{"formula": "tetragonal GaAl4P2As3", "sg": "I-4m2", "case": "+1.5% strain along the [110] axis, no transverse cell relaxation", "xc": "r2SCAN", "⟨dNN⟩ [angstrom]": 2.428, "distance from gallium to the closest atom in its first coordination shell [angstrom]": 2.403, "maximum distance from Ga to its first-shell neighbors [angstrom]": 2.403}
{"formula": "CaPd2Sb", "sg": "R-3m", "case": "on the lattice of SrPd2Sb", "xc": "r2SCAN", "resistivity ρ at 300 K [μΩ·cm]": 34.9}
{"formula": "trigonal InAl5AsSb5", "sg": "P3m1", "xc": "MS1", "atomic volume [Å3/atom]": 29.6}
{"formula": "orthorhombic PbGeSiN4", "sg": "Imma", "xc": "MS0", "electron effective mass m* [m_0]": 0.29}
{"formula": "InB4NP4", "sg": "R3m", "xc": "PBEsol", "frequency of the lowest Γ-point optical mode (negative values denote imaginary frequencies) [cm^-1]": 82.53}
{"formula": "ZrSnSe3Te", "sg": "P3m1", "case": "on the lattice of ZrTiSe3Te", "xc": "HSE12", "calculated energy band gap [eV]": 0.00}
{"formula": "tetragonal CsNaPdH2", "sg": "I4mm", "xc": "HSE06", "calculated energy band gap [eV]": 0.83}
{"formula": "orthorhombic Cu2CdSnS2Te2", "sg": "Fmm2", "xc": "r2SCAN", "frequency of the lowest Γ-point optical mode (negative values denote imaginary frequencies) [cm^-1]": 47.38, "average lattice thermal conductivity at 300 K [W/(m K)]": 3.591, "average lattice thermal conductivity of the isotopically pure crystal at 300 K [W/(m K)]": 3.626}
{"formula": "trigonal LiInAs", "sg": "P-3m1", "xc": "PET-MAD-S 1.6 (machine-learned potential)", "elastic tensor component C44 [GPa]": 28.41, "ν_VRH": 0.237, "longitudinal sound velocity vl (polycrystalline) [km s⁻¹]": 4.148, "polycrystalline shear wave velocity [km s⁻¹]": 2.434, "Debye temperature from elastic constants [K]": 283.4}
{"formula": "BiGaO3", "sg": "Pcca", "case": "-0.75% biaxial strain in the (010) plane", "xc": "r2SCAN", "maximum distance from Ga to its first-shell neighbors [angstrom]": 1.866, "strain component in the direction normal to (010) [%]": 0.618}
{"formula": "CsMgTlF4", "sg": "I4mm", "xc": "PET-MAD-S 1.6 (machine-learned potential)", "elastic tensor component C44 [GPa]": 3.72, "ν_VRH": 0.348}
{"formula": "triclinic Ag4Zn2SnGeS8", "sg": "P1", "xc": "HISS", "calculated energy band gap [eV]": 2.66}
{"formula": "cubic TiRhCu4", "sg": "F-43m", "xc": "HISS", "atomic volume [Å3/atom]": 12.6}
{"formula": "Zr2TaNbGe2", "sg": "Immm", "case": "+1.5% biaxial strain in the (001) plane", "xc": "r2SCAN", "remark": "without LO-TO splitting", "highest phonon wavenumber at q = 0 (without LO–TO splitting) [cm^-1]": 257}
{"formula": "trigonal CoPdAg2In", "sg": "P3m1", "case": "+2.4% (0001) biaxial strain", "xc": "HSE06", "frequency of the lowest Γ-point optical mode (negative values denote imaginary frequencies) [cm^-1]": 78.69}
{"formula": "rhombohedral Mg3ZnS4", "sg": "R-3m", "case": "at the lattice parameters of Mg3ZnSe4", "xc": "r2SCAN", "frequency of the lowest Γ-point optical mode (negative values denote imaginary frequencies) [cm^-1]": -81.83}